First-principles data

the In$_{0.25}$Ga$_{0.75}$As$_{0.3125}$Sb$_{0.6875}$/AlSb$_{0.875}$As$_{0.125}$ interface, coherently strained to (001)-oriented InAs was studied in HSE06 with spin–orbit coupling, where its electron barrier from the first layer into the second equals 0.773 eV, its hole barrier from the first layer into the second equals 0.387 eV, its calculated first layer's gap equals 0.336 eV and its calculated second layer's gap equals 1.50 eV. the tetragonal calcium molybdate (001)/monoclinic bismuth vanadate (010) heterojunction was studied in r²SCAN+rVV10 with HSE06 band edges, where its valence offset (film less substrate) equals -1.21 eV and its conduction offset (film less substrate) equals 0.475 eV.